{"compound": "monoclinic AlSiO4H", "space_group": "P21/c", "system": "at 300 K", "method": "r2SCAN meta-GGA", "lattice thermal conductivity within one 100 nm grain (a) [W/(m K)]": 9.2, "lattice thermal conductivity within one 100 nm grain (b) [W/(m K)]": 8.8, "lattice thermal conductivity within one 100 nm grain (c) [W/(m K)]": 14}